Computed values

LAK ΔSCF on r²SCAN geometries gives an In atom (with a share of the trapped electrons; neighbours O at 2.17 and 2.18 Å; nearest metal In at 3.08 Å; 2.49 Å from the defect) at an O vacancy holding one H (charge -1; as H on metal; the missing O was bonded to 2 In and 1 Ga; nearest metals Ga at 1.6 Å, In at 2.4 Å, In at 2.5 Å, Ga at 3.2 Å and Ga at 3.4 Å) in amorphous ternary oxide containing indium and gallium in a mole ratio of 1 to 2 (remark: not checked against measurements; a learned potential made the glass; metals trap two of the electrons, and in HSE06 such forms are almost never as stable as charge +1; includes a lasting rearrangement of the glass; without the cell's charged background, about 0.2 eV higher per unit of positive charge) an indium 3d core-level binding energy minus its mean value in the film without defects of -0.33 eV.
r²SCAN ΔSCF gives an In atom (with a share of the trapped electrons; neighbours O at 2.23, 2.27, 2.32, 2.35 and 2.39 Å; nearest metal In at 2.86 Å; 1.78 Å from the defect) at an O vacancy with one H 3.2 Å away (charge -1; as H on metal; the missing O was bonded to 4 In; the metals nearest to the vacant site are In at 1.8 Å, In at 1.8 Å, In at 2.4 Å, In at 3.8 Å and In at 3.8 Å) in amorphous In-Ga oxide (In:Ga = 3:1) (remark: not checked against measurements; a learned potential made the glass; metals trap two of the electrons, and in HSE06 such forms are almost never as stable as charge +1; without the cell's charged background, about 0.2 eV higher per unit of positive charge) an indium 3d core-level binding energy minus its mean value in the film without defects of -0.21 eV.
LAK ΔSCF on r²SCAN geometries gives an In atom (neighbours O at 2.05, 2.06, 2.08, 2.22 and 2.23 Å; nearest metal In at 3.29 Å; 2.56 Å from the defect) at interstitial H (charge +1; as a hydroxyl; nearest metals Ga at 2.4 Å, In at 2.6 Å, In at 2.6 Å, In at 2.7 Å and In at 2.9 Å) in amorphous ternary oxide containing indium and gallium in a mole ratio of 1 to 1 (remark: not checked against measurements; a learned potential made the glass; without the cell's charged background, about 0.2 eV higher per unit of positive charge) an indium 3d core-level binding energy minus its mean value in the film without defects of 0.12 eV.
r²SCAN ΔSCF gives an In atom (with a share of the trapped electrons; neighbours O at 2.13, 2.19, 2.21 and 2.24 Å; nearest metal In at 2.80 Å; 3.03 Å from the defect) at interstitial H (charge -1; as a hydroxyl; nearest metals Zn at 2.3 Å, In at 2.4 Å, In at 2.5 Å, In at 3.0 Å and In at 3.2 Å) in amorphous In-Ga-Zn-O (In:Ga:Zn = 3:1:1) (remark: not checked against measurements; a learned potential made the glass; it may ionize in a larger cell; metals trap two of the electrons, and in HSE06 such forms are almost never as stable as charge +1; without the cell's charged background, about 0.2 eV higher per unit of positive charge) an indium 3d core-level binding energy minus its mean value in the film without defects of -0.06 eV.
r²SCAN ΔSCF predicts that an In atom (neighbours O at 2.03, 2.11, 2.11 and 2.12 Å; nearest metal Zn at 2.85 Å; 2.0 Å from the defect) at an O vacancy (charge +2; the missing O was bonded to 2 In, 1 Ga and 1 Zn; nearest metals In at 2.0 Å, Zn at 2.0 Å, In at 2.4 Å, Ga at 2.6 Å and Ga at 3.6 Å) in amorphous In-Ga-Zn-O (In:Ga:Zn = 2:3:1) (remark: not checked against measurements; a learned potential made the glass; without the cell's charged background, about 0.2 eV higher per unit of positive charge) has an indium 3d core-level binding energy minus its mean value in the film without defects of 0.67 eV.
LAK ΔSCF on r²SCAN geometries predicts that an In atom (with a share of the trapped electrons; neighbours O at 2.08, 2.28, 2.34 and 2.40 Å; nearest metal Ga at 2.79 Å; 4.92 Å from the defect) at interstitial H (charge -1; as a hydroxyl; nearest metals Ga at 2.3 Å, Ga at 2.6 Å, Zn at 2.6 Å, Ga at 2.7 Å and In at 2.9 Å) in amorphous In-Ga-Zn-O (In:Ga:Zn = 3:2:1) (remark: not checked against measurements; a learned potential made the glass; it may ionize in a larger cell; metals trap two of the electrons, and in HSE06 such forms are almost never as stable as charge +1; without the cell's charged background, about 0.2 eV higher per unit of positive charge) has an indium 3d core-level binding energy minus its mean value in the film without defects of -0.42 eV.
HSE06 ΔSCF on r²SCAN geometries gives an In atom (neighbours O at 2.07, 2.11, 2.11, 2.18 and 2.31 Å; nearest metal In at 3.27 Å; 2.18 Å from the defect) at an O vacancy (charge +2; the missing O was bonded to 3 In and 1 Zn; nearest metals In at 2.2 Å, In at 2.4 Å, In at 2.4 Å, Zn at 2.9 Å and Ga at 3.5 Å) in amorphous In-Ga-Zn-O (In:Ga:Zn = 2:1:1) (remark: not checked against measurements; a learned potential made the glass; includes a lasting rearrangement of the glass; without the cell's charged background, about 0.2 eV higher per unit of positive charge) an indium 3d core-level binding energy minus its mean value in the film without defects of 0.35 eV.
LAK ΔSCF on r²SCAN geometries predicts that an In atom (with a share of the trapped electrons; neighbours O at 2.10, 2.25, 2.26 and 2.30 Å; nearest metal In at 2.74 Å; 1.98 Å from the defect) at an O vacancy with one H 3.9 Å away (charge -1; as H on metal; the missing O was bonded to 2 In and 1 Ga; the metals nearest to the vacant site are In at 1.6 Å, In at 2.0 Å, In at 2.9 Å, In at 3.5 Å and Ga at 3.5 Å) in low-density a-InGaZnO4 model with ρ = 5.24 g·cm⁻³ (remark: not checked against measurements; a learned potential made the glass; metals trap two of the electrons, and in HSE06 such forms are almost never as stable as charge +1; without the cell's charged background, about 0.2 eV higher per unit of positive charge) has an indium 3d core-level binding energy minus its mean value in the film without defects of -0.11 eV.